First-principles data

With HSE06 hybrid DFT, we obtain for a P interstitial defect in alpha-tin monoxide a nearest-neighbour P–Sn distance, charge state -1 of 2.31 Å.